Calculated properties

ordered Rb0.5K0.5NbO3 (No. 38), 1/1 superlattice by DFT-HSE06 => mean distance from Rb to its 12 nearest neighbours 2.888 Å